1. MnSe₂ (manganese diselenide) [#227], lattice fixed to that of MnS₂: GGA-PBE mean distance to the nearest neighbour 2.424 Å, mean distance from the Se site to its 3 nearest neighbours 2.424 Å
2. Al₂Ga₂N₃P [#6]: GGA-PBEsol volume 12.8 Å³ per atom
3. NbS₂Se₂W, atomically thin sheet: GGA-PBE (remark: doubtful) work function 5.77 eV
4. N₃NbTaV [#156], [0001] axis strained uniaxially by +1.5%: revPBE theoretical band gap 0.00 eV
5. Nb₂O₉Rb₃Ta [#8]: MACE-MPA-0 (machine-learned potential) (remark: doubtful) lowest optical phonon at the zone centre (negative if imaginary) 82.63 cm⁻¹
6. HfSi2N4 [P21/m]: HSE06@PBE theoretical band gap 3.65 eV
7. MnZnTe2 [P-3m1]: MACE-MPA-0 (machine-learned potential) lowest optical phonon at the zone centre (negative if imaginary) 49.39 cm⁻¹
8. C₂N₂Nb₃Ta [#166], biaxially strained by +1.6% in the (0001) plane: LDA theoretical band gap 0.00 eV
9. La₈Te [#189]: LDA density of states within about 0.2 eV of the Fermi level 1.389 states/eV per atom
10. CuMg₁₄MnO₁₆ [#123], ε_biax = -2.4% in the (001) plane, all other strains zero: GGA-PBEsol (remark: doubtful) net magnetic moment 0.15 μB per atom
11. Ge3Si3N8 [P-6], -2% biaxial strain in the (0001) plane: HSE06@PBE theoretical band gap 4.90 eV
12. BaEuHfO₆Ti [#216], biaxially strained by -2% in the (001) plane: r²SCAN largest spin moment on one atom 6.510 μB